Calculations on tetrakis(dimethylamido)hafnium adsorbed on a full inhibitor layer of (dimethylamino)trimethylsilane (bound by SiMe3(NMe2) + H* → SiC3H9* + C2H7N; 3.4 per nm²) on a-InGaZnO₄ (6.9 OH/nm²) (1.16 nm² cell) with transition-state theory on HSE06-D3(BJ)//r²SCAN+rVV10 (remark: not checked against measurements; one patch of a glass that a learned potential made; the slab has a lower form; with estimated vibrations) yield a log10(k_des/s⁻¹) for molecular desorption at 150 °C of 12.3.
Calculations on the As_O defect in wurtzite ZnO (charge 0, spin 1/2, about Cs symmetry, nucleus: O with 4 Zn at 1.97 to 1.99 Å, 3.33 Å from the atom with the most spin, mean of 2 alike) with DFT-HSE06 yield a spin-up minus spin-down p occupation in the atom's PAW sphere of 0.026 electrons.
Calculations on a single Mo adatom on Cu(110) with transition-state theory on PBEsol with r²SCAN+rVV10's prefactor (remark: the same calculation in r2SCAN+rVV10 missed its lab check on barriers; the adatom is metastable, as it's lower once it enters or rearranges the surface; functionals disagree on its spin; the prefactor is assumed, and may be tenfold off; only a scale, as the barrier is under 3 kT) yield an exchange rate per path with a surface atom at 400 °C of 9.6e+10 s⁻¹.
Calculations on the gas-phase protolysis SiH2Cl2 + HCOOH → SiH2ClOCHO + HCl with transition-state theory with Eckart tunneling on ωB97M-V//ωB97X-D3(BJ) (remark: this method missed its lab check on rates) yield a log₁₀ of the rate coefficient in cm³ molecule⁻¹ s⁻¹ at 100 °C in the high-pressure limit of -23.9, a log₁₀ of the rate coefficient in cm³ molecule⁻¹ s⁻¹ at 200 °C in the high-pressure limit of -22.0, a log₁₀ of the rate coefficient in cm³ molecule⁻¹ s⁻¹ at 300 °C in the high-pressure limit of -20.7 and a log₁₀ of the rate coefficient in cm³ molecule⁻¹ s⁻¹ at 400 °C in the high-pressure limit of -19.7.
Calculations on monoclinic (P21/c) HfO₂ with La on 12.5% and Ti on 6.25% of cation sites and compensating vacancies on 3.12% of O sites (stress-free, one quasi-random Hf26La4Ti2O62 cell) with r²SCAN+rVV10 yield a density (ρ) of 9.258 g/cc and an effective polar phonon frequency of 307 cm-1.
Calculations on an In atom (bonded to 5 O at 2.05 to 2.24 Å) in am-In₂O₃ (defect-free, quenched sample 1) with r²SCAN with semicore states (remark: such values missed their lab check, which had only other elements; a learned potential made the glass) yield a ¹¹⁵In quadrupolar coupling constant C_Q of -307 MHz.
Calculations on the surface reaction CH₃CH₂CH₃(a) → CH₃CH₂CH₂(a) + H(a) on the Si termination of HfSi(210) (unit cell axes b < c < a) with RPBE//rev-vdW-DF2 (remark: not checked against measurements) yield an energy of reaction with all species adsorbed separately of 0.91 eV.
With r²SCAN+rVV10, we obtain for pyrrole adsorbed on amorphous SiO2 with 4.1 OH per nm² (coverage 0.69 per nm², intact) (remark: one small patch, and a learned potential made the glass; the surface is metastable, as it has a lower form) a shortest nonbonded C···H distance between adsorbate C and surface H of 2.11 Å.
Calculations on the homogeneous gas-phase silylation step MoOF₄ + SiH₄ → MoO(SiH₃)F₃ + HF with transition-state theory with Eckart tunneling on ωB97M-V//ωB97X-D3(BJ) (ωB97X-V for some structures) (remark: not checked against measurements) yield a log₁₀ of the rate coefficient in cm³ molecule⁻¹ s⁻¹ at 100 °C in the high-pressure limit of -38.9, a log₁₀ of the rate coefficient in cm³ molecule⁻¹ s⁻¹ at 200 °C in the high-pressure limit of -33.4, a log₁₀ of the rate coefficient in cm³ molecule⁻¹ s⁻¹ at 300 °C in the high-pressure limit of -29.7 and a log₁₀ of the rate coefficient in cm³ molecule⁻¹ s⁻¹ at 400 °C in the high-pressure limit of -27.0.
Calculations on the protonolysis reaction Al(CH₃)₂Cl(g) + CH₃OH(g) → Al(CH₃O)(CH₃)₂(g) + HCl(g) with collision-limit rate theory on PW6B95-D3(BJ)//ωB97X-D3(BJ) (remark: the same calculation in ωB97M-V missed its lab check on rates; no saddle was found, and the real rate may be far lower) yield an upper bound on log10(k_∞/cm³ molecule⁻¹ s⁻¹) at 100 °C of -14.4, an upper bound on log10(k_∞/cm³ molecule⁻¹ s⁻¹) at 200 °C of -13.5, an upper bound on log10(k_∞/cm³ molecule⁻¹ s⁻¹) at 300 °C of -12.9 and an upper bound on log10(k_∞/cm³ molecule⁻¹ s⁻¹) at 400 °C of -12.4.
Calculations on the gas-phase dissociative ionization e⁻ + ZrF4(thf) → ZrF4⁺ + THF + 2 e⁻ (thf: tetrahydrofuran) with B2GP-PLYP-D3(BJ)//ωB97X-D3(BJ) (remark: not checked against measurements) yield a thermodynamic threshold (T = 0 K) of 15.10 eV.
Calculations on the reactant complex of the gas-phase reaction Ru(chd)(CO)2 + HOSiH2OSiH2OH → RuH(OSiH2OSiH2OH)(chd)(CO)2 (singlet; second reactant: a molecular model of a pair of neighbouring silanols; surface modeled: silica; chd: 1,3-cyclohexadiene) with r²SCAN-D4//ωB97X-D3(BJ) (remark: not checked against measurements) yield a H(298 K) − ΣH(free reactants, 298 K) of -119.3 kJ mol⁻¹.
With RPBE ΔSCF on r²SCAN+rVV10 geometries, we obtain for a surface Rh atom (bonded to 9 Rh, and to 2 C and Ru of the adsorbate; 0.3 Å above the adsorbate-free surface's top heavy atom) beside intact adsorbed Ru(EtCp)2 on clean Rh(111) (coverage 1.01 per nm²) (remark: its lab check passed, but had no case like this; partly dissociated, with a bond stretched by over 18%) a Rh 3d5/2 core-electron binding energy (CEBE) from E_F on a scale anchored to one measured line of 307.06 eV and a rhodium 3d5/2 core-electron binding energy shift (ΔCEBE) from the same level in the substrate of -0.16 eV.
Calculations on a Ga atom (bonded to 5 O; to 4 O without the defect; 3.71 Å from the defect) at interstitial H (charge -1; as H on metal; nearest metals In at 1.7 Å, Ga at 1.9 Å, Zn at 2.9 Å, Ga at 3.0 Å and Ga at 3.2 Å) in amorphous multicomponent oxide with In, Ga and Zn cations in a mole ratio of 3:1:2 with HSE06 on r²SCAN geometries (remark: such values missed their lab check; a learned potential made the glass; usually not the lowest form at this charge) yield a C_Q (e²qQ/h) of ⁷¹Ga of -17.1 MHz.
With DFT-r2SCAN, we obtain for Ge on Zr's site next to interstitial O in monoclinic ZrO2 (P21/c) (charge 0, on the O site with 4 Zr at 2.15 to 2.27 Å) (remark: such values missed their lab check) a ΔE_B(O 1s) w.r.t. perfect bulk (initial-state approx., 1 atom, 2.8 Å from defect center) of 0.43 eV, a ΔE_B(O 1s) w.r.t. perfect bulk (initial-state approx., 1 atom, 3.6 Å from defect center) of 0.08 eV and a ΔE_B(O 1s) w.r.t. perfect bulk (initial-state approx., 1 atom, 3.7 Å from defect center) of -0.07 eV.
With DFT-r2SCAN, we obtain for an O atom (bonded to 2 In and 2 Zn; 3.45 Å from the defect) at interstitial H (charge +1; as a hydroxyl; nearest metals Zn at 2.5 Å, Zn at 2.5 Å, Zn at 2.6 Å, Zn at 2.7 Å and Zn at 2.8 Å) in a-InZnO (In:Zn = 1:5) (remark: such values missed their lab check; a learned potential made the glass; includes a lasting rearrangement of the glass) a NQCC C_Q for ¹⁷O of 3.21 MHz and an EFG asymmetry parameter η of 0.70.
With r²SCAN+rVV10, we obtain for an O atom (bonded to O and Al of the surface; accepting an H bond from O) of adsorbed atomic O on amorphous Al2O3 with 7.2 OH per nm² (coverage 0.90 per nm²) (remark: one small patch, and a learned potential made the glass; the surface is metastable, as it has a lower form; at best metastable, as a reacted form is lower; a bond of the surface opens) a bond length from adsorbate O to surface O of 1.49 Å, an adsorbate–substrate bond distance d(O–Al) of 1.93 Å, a H···A distance as acceptor A in O–H···A of 1.44 Å and a vertical position with respect to the top non-H surface atom prior to adsorption of -1.8 Å.
With r²SCAN ΔSCF on r²SCAN+rVV10 geometries, we obtain for a C atom (bonded to 3 H and N; one of 3 alike) of intact adsorbed NMe3 on bare Si(100), with buckled dimers (p(2×2)) (coverage 0.85 per nm²) (remark: not checked against measurements) a core-level C 1s binding-energy shift (relative to C bonded to 3 H and N in gaseous NMe3) of -0.03 eV, an initial-state part of the C 1s shift (relative to C bonded to 3 H and N in gaseous NMe3) of 2.02 eV and a final-state (screening) part of the C 1s shift (relative to C bonded to 3 H and N in gaseous NMe3) of -2.05 eV.
Calculations on an O atom (bonded to 2 In and 1 Ga at 1.81 to 2.13 Å) in amorphous multicomponent oxide with In, Ga and Zn cations in a mole ratio of 2:1:1 (defect-free, quenched sample 5) with HSE06 on r²SCAN geometries (remark: such values missed their lab check; a learned potential made the glass) yield a NQCC C_Q for ¹⁷O of 5.18 MHz.
Calculations on a surface Ru atom (bonded to 9 Ru, and to S of the adsorbate; 1.2 Å below the adsorbate-free surface's top heavy atom) beside intact adsorbed EtSH on Ru(0001), with a quarter layer of O in hcp hollows (2×2) (coverage 0.99 per nm²) with r²SCAN+rVV10 yield a length of the shortest ruthenium–ruthenium bond of 2.60 Å, a longest Ru–Ru bond length of 2.72 Å and an interatomic distance of the Ru-S bond (substrate to adsorbate) of 2.39 Å.
Calculations on Hf₂Si (#140) (0.2 at.% excess Si) with r²SCAN + transition-state theory with r²SCAN vibrations (remark: this method missed its lab check on diffusion in compounds; a lower path may exist) yield an activation energy for net-transport (non-tracer) diffusion of Si in the basal plane at 300 °C of 4.51 eV, a base-10 logarithm of the in-plane (basal) diffusion coefficient of Si for net transport rather than tracer motion, in cm²/s, at 100 °C of -62.5, a base-10 logarithm of the in-plane (basal) diffusion coefficient of Si for net transport rather than tracer motion, in cm²/s, at 300 °C of -41.3, a base-10 logarithm of the in-plane (basal) diffusion coefficient of Si for net transport rather than tracer motion, in cm²/s, at 400 °C of -35.4, a basal-plane Arrhenius prefactor of the net-transport diffusivity of Si, not tracer of 0.02 cm²/s and a ΔV* for Si diffusion ⊥ c (net transport, not tracer) of 0.37 atomic volumes.
Calculations on the reaction [C4H9S]* + WCl5 → Cl* + [C4H9S]WCl4 at a full inhibitor layer of butanethiol (bound by BuSH → C4H9S* + ½ H2; 5.6 per nm²) on pristine TiN(100) (1.78 nm² cell, gas at 10 Pa) with transition-state theory on optB88-vdW//r²SCAN+rVV10 (remark: not checked against measurements; from a constrained structure, not a true saddle; other bonds change too; the reference layer relaxed to a lower form; the top may be a constrained point on the way into the layer; with estimated vibrations) yield an Arrhenius activation energy of the reaction from the adsorbed state at 400 °C of 2.81 eV, a lg(k/s⁻¹) for the reaction starting from the adsorbed state, 400 °C of -8.9 and a log10 of the probability of reaction per gas-surface collision at 400 °C of -21.4.
With ωB97M-V//ωB97X-D3(BJ), we obtain for the gas-phase dissociation ZnEt2(SMe2) → ZnEt(SMe2) + C2H5 (remark: not checked against measurements) a D_0 of 2.90 eV.
With ωB97M-V//ωB97X-D3(BJ), we obtain for the gas-phase dissociative electron attachment e⁻ + V(OiPr)2 → V(OiPr)⁻ + OiPr (remark: not checked against measurements) a thermodynamic threshold (T = 0 K) of 4.01 eV.
With r²SCAN-D4//ωB97X-D3(BJ), we obtain for the gas-phase dissociation Hf(SiH3)(OMe)3 → Hf(SiH3)(OMe)2 + OCH3 (remark: not checked against measurements) a D_0 of 5.24 eV.
With ωB97M-V/SMD//B3LYP-D4, we obtain for the breaking of the Si-N bond of the SiN_x model cluster Si(NH₂)₂F-NHSiH₃ by the HF/H₃O⁺ pair in water (3 further explicit waters, etchant at 1 mol/L, its parts already together, associative path) (remark: this method missed its lab check; probably overstates the barrier, as another protonated group would leave first; ωB97M-V's Si-N barriers are far below those from measured etch rates) a largest free energy barrier at 25 °C measured from the reactants or any preceding minimum of 26.7 kJ mol⁻¹ and a log10 of the per-bond transition state theory rate in s⁻¹ at 25 °C with 1 M preformed etchant complex of 8.1.
Calculations on the reaction GeH₂(GeH₃)(g) + e⁻ → GeH₂⁻(g) + GeH₃(g) with PBE0-D3(BJ)//ωB97X-D3(BJ) (remark: not checked against measurements) yield a thermodynamic threshold (T = 0 K) of 0.86 eV.
Calculations on CH3CH2CH3 adsorbed on Si-terminated ZrSi2(021) (axes c < a < b) with detailed balance with unit sticking on rev-vdW-DF2 (remark: this method missed its lab check on binding energies) yield a log10 k_des (s⁻¹) at 200 °C of 12.4, a log10 k_des (s⁻¹) at 300 °C of 12.8 and a log10 k_des (s⁻¹) at 400 °C of 13.0.
Calculations on a Hf atom (in C12H27HfO3; bonded to 3 O, and to 2 N of the surface) of the adsorbed product of the step N-H* + Hf(OtBu)4 → N-Hf(OtBu)3* + tBuOH on β-Si3N4(0001) with 6.0 NH2 and 6.0 NH per nm² (coverage 0.67 per nm²) with r²SCAN+rVV10 (remark: the product may have lower forms) yield a minimum Hf–O bond length of 1.93 Å, a longest Hf–O bond length of 1.98 Å, a closest Hf–N contact distance to the surface of 2.11 Å, a Hf-N bond length to surface (max) of 2.61 Å and a vertical position with respect to the top non-H surface atom prior to adsorption of 1.7 Å.
With DFT-HSE06, we obtain for H_i close to the Si(001)–Si₃N₄ boundary (1.0 Å into the Si from interface 1, bonded to 1 N at charge +1, bonded to 1 Si at charge -1) (remark: one site in one model; shallow levels aren't counted) a ground-state charge state in the p-type limit (E_F at the Si VBM) of 1 e and a stable defect charge at the n-type limit of the Si gap (E_F = E_CBM) of -1 e.
Calculations on the Sc_Zr defect in zircon-type ZrSiO₄ (in the growth that favours it most, with chemical potentials relative to the elements of -8.22 eV for Sc and -9.29 eV for Zr) with r²SCAN with HSE06 band edges + a polaron self-interaction correction (remark: not checked against measurements) yield an energy of formation for net charge 0 with the electron chemical potential at the VBM of 2.17 eV.
With binary-encounter-Bethe (BEB) theory on Hartree-Fock orbitals with an ωB97M-V threshold, we obtain for gaseous GeH2(thf) (name: dihydrido(tetrahydrofuran)germanium) (remark: not checked against measurements) a k_ion (Maxwellian electrons, k_BT = 2 eV) of 9.3e-16 m³/s, a k_ion (Maxwellian electrons, k_BT = 3 eV) of 5.3e-15 m³/s, a k_ion (Maxwellian electrons, k_BT = 5 eV) of 2.7e-14 m³/s and a k_ion (Maxwellian electrons, k_BT = 10 eV) of 1.2e-13 m³/s.